Computed values

## tetragonal BCuS2 in I-42d, tetragonal
an optimally tuned hybrid (PBE-based) results
tuned share of exact exchange at short range: 24.4 %
spread of the Wannier function that it's tuned on: 3.65 Å²

## tetragonal thallium yttrium telluride TlYTe4 in P4/nbm, tetragonal
an optimally tuned hybrid (PBE-based) results
tuned share of exact exchange at short range: 25.5 %
spread of the Wannier function that it's tuned on: 5.01 Å²

## orthorhombic perovskite strontium tin oxide in Pnma, orthorhombic
an optimally tuned hybrid (PBE-based) results
tuned share of exact exchange at short range: 25.3 %
spread of the Wannier function that it's tuned on: 1.14 Å²

## monoclinic aluminium niobate in C2/m, monoclinic
an optimally tuned hybrid (PBE-based) results
tuned share of exact exchange at short range: 26.0 %
spread of the Wannier function that it's tuned on: 1.04 Å²

## cubic Se3TeZn4 in P-43m, cubic
an optimally tuned hybrid (PBE-based) results
tuned share of exact exchange at short range: 33.0 %
spread of the Wannier function that it's tuned on: 2.97 Å²

## BaMg2Cl6 in P-31m
an optimally tuned hybrid (PBE-based) results
tuned share of exact exchange at short range: 49.3 %
spread of the Wannier function that it's tuned on: 1.38 Å²

## monoclinic Ag2GeMgS4 in Pc, monoclinic
an optimally tuned hybrid (PBE-based) results
tuned share of exact exchange at short range: 30.4 %
spread of the Wannier function that it's tuned on: 2.08 Å²

## tetragonal S4SeZn5 in I-4m2, tetragonal
an optimally tuned hybrid (PBE-based) results
tuned share of exact exchange at short range: 32.7 %
spread of the Wannier function that it's tuned on: 2.04 Å²

## C6Te2F12 in P21/c
an optimally tuned hybrid (PBE-based) results
tuned share of exact exchange at short range: 46.1 %
spread of the Wannier function that it's tuned on: 2.83 Å²

## wittichenite BiCu3S3
an optimally tuned hybrid (PBE-based) results
tuned share of exact exchange at short range: 25.0 %
spread of the Wannier function that it's tuned on: 0.85 Å²

## tetragonal PbBi2Nb2O9 (lead bismuth niobate) in I4/mmm, tetragonal
an optimally tuned hybrid (PBE-based) results
tuned share of exact exchange at short range: 17.5 %
spread of the Wannier function that it's tuned on: 2.22 Å²

## Sc2TeO6 in P321
an optimally tuned hybrid (PBE-based) results
tuned share of exact exchange at short range: 26.2 %
spread of the Wannier function that it's tuned on: 1.37 Å²

## monoclinic As3NbO8 in Pc, monoclinic
an optimally tuned hybrid (PBE-based) results
tuned share of exact exchange at short range: 23.5 %
spread of the Wannier function that it's tuned on: 0.99 Å²

## chalcopyrite copper gallium ditelluride
an optimally tuned hybrid (PBE-based) results
tuned share of exact exchange at short range: 27.4 %
spread of the Wannier function that it's tuned on: 6.82 Å²

## orthorhombic AgGaSeTe in I212121, orthorhombic
an optimally tuned hybrid (PBE-based) results
tuned share of exact exchange at short range: 31.1 %
spread of the Wannier function that it's tuned on: 3.10 Å²

## hexagonal ZnSe (zinc(II) selenide) in P63mc, hexagonal
an optimally tuned hybrid (PBE-based) results
tuned share of exact exchange at short range: 38.1 %
spread of the Wannier function that it's tuned on: 3.03 Å²